{"compound": "Zr3SeTe5", "space_group": "P3m1", "system": "-0.8% (0001) biaxial strain", "method": "HSE06+D3(BJ)", "V/N [Å3/atom]": 26.8}
{"compound": "Rh2OsTa", "space_group": "P4/mmm", "method": "HSE06 hybrid DFT", "remark": "doubtful: differences from other cells or methods may come from unequal k-meshes, smearings or other settings; without LO-TO splitting", "highest phonon wavenumber at q = 0 (without LO–TO splitting) [cm^-1]": 234}
{"compound": "ScMg3S4", "space_group": "Cmmm", "method": "DFT-LDA", "density of states N(E) averaged over approximately EF ± 0.2 eV [states/eV per atom]": 0.361}
{"compound": "Co5Mg", "space_group": "P-62m", "method": "GGA-PBEsol", "theoretical density [g cm⁻³]": 7.839, "average nearest-neighbour interatomic distance [Å]": 2.462, "unit-cell parameter a [Å]": 4.381, "c [Å]": 4.064, "average of the 12 shortest interatomic distances from the Co site [Å]": 2.512}
{"compound": "CaSrS2", "space_group": "R-3m", "system": "+2% (10-10) biaxial strain", "method": "PBEsol on HSE06 bands + spin-orbit coupling", "isotropic average of the electron mobility at T = 300 K [cm²/Vs]": 54.56, "electron mobility at 300 K averaged over directions in the strained plane [cm²/Vs]": 54.71, "μe,⊥(300 K) along the strain-plane normal [cm²/Vs]": 54.27}
{"compound": "Cu2TeI3Br3", "space_group": "P1", "method": "rVV10", "B0 [GPa]": 19}
{"compound": "Y2SiTe", "space_group": "P4/mmm", "method": "GGA-PBEsol", "softest optical mode frequency at q = 0 (negative if unstable) [cm^-1]": 67.37}
{"compound": "Ir4Ti3HfY2", "space_group": "C222", "method": "r2SCAN+SOC", "density of states N(E) averaged over approximately EF ± 0.2 eV [states/eV per atom]": 0.895}
{"compound": "AuNb2", "space_group": "P-1", "method": "r2SCAN meta-GGA", "V/N [Å3/atom]": 17.8}
{"compound": "chalcopyrite ZnSiAs2", "system": "under 1 GPa pressure", "method": "r2SCAN meta-GGA", "V/N [Å3/atom]": 21.2}
{"compound": "AlZn2Ba2", "space_group": "Immm", "system": "in the Sr2Zn2Al lattice", "method": "r2SCAN meta-GGA", "calculated band gap [eV]": 0.00}
{"compound": "Cd5ZnMgTe7", "space_group": "Cm", "system": "under 4 GPa pressure", "method": "HSE06 hybrid DFT", "longest Cd–X distance (X = first-shell neighbor) [Å]": 2.769, "volumetric strain [%]": -7.964}
{"compound": "Al2Sc6CO", "space_group": "Fm-3m", "method": "HSEsol", "softest optical mode frequency at q = 0 (negative if unstable) [cm^-1]": 121.6}
{"compound": "Sc2InN3", "space_group": "Immm", "system": "at 5 GPa", "method": "HSE06 hybrid DFT", "calculated direct band gap [eV]": 2.908}
{"compound": "Cd2MgS3", "space_group": "P-3m1", "method": "PET-OMAD-S (machine-learned potential)", "B0 [GPa]": 78}
{"compound": "InGaAl2Sb4", "space_group": "Amm2", "method": "GGA-PBEsol", "G_VRH [GPa]": 26.66, "isotropic Young's modulus in the Voigt–Reuss–Hill (VRH) scheme [GPa]": 67.87, "ν_VRH": 0.273, "estimated Vickers hardness (empirical correlation) [GPa]": 4.026, "longitudinal wave speed cL in a polycrystal [km s⁻¹]": 4.145, "transverse sound velocity vt of the polycrystalline aggregate [km s⁻¹]": 2.317}
{"compound": "cubic InN", "measured": "band gap 0.61 eV (zincblende, direct)", "method": "HSE06 hybrid DFT", "calculated band gap [eV]": 0.48}
{"compound": "Ti3C2", "space_group": "P-3m1", "method": "DFT-LDA", "V/N [Å3/atom]": 11.5}
{"compound": "Au3Si", "space_group": "Cmmm", "method": "HSE06 hybrid DFT", "calculated band gap [eV]": 0.00}
{"compound": "Fr2MoCuI6", "space_group": "Fm-3m", "system": "at 0.5 GPa", "method": "r2SCAN meta-GGA", "remark": "not the ground state", "magnetization M [Bohr magnetons per atom]": 0.30}
{"compound": "Sr2AsCl", "space_group": "R-3m", "method": "vdW-DF2", "softest optical mode frequency at q = 0 (negative if unstable) [cm^-1]": 81.32}
{"compound": "Ga4CdZnO8", "space_group": "C2/m", "method": "PBEsol+D3(BJ)", "remark": "doubtful: it includes the strain energy of another functional's geometry", "ΔE_mix vs. Imma ZnGa2O4 and Imma CdGa2O4 [meV per atom]": 11.66}
{"compound": "InAl2NP2", "space_group": "Imm2", "system": "+1.5% biaxial strain in the (001) plane", "method": "PET-OMat-S (machine-learned potential)", "V/N [Å3/atom]": 18.9}
{"compound": "NbTaS2Se2", "space_group": "P3m1", "method": "DFT-LDA", "remark": "doubtful: it includes the strain energy of another functional's geometry", "ΔHf [eV atom⁻¹]": -1.03}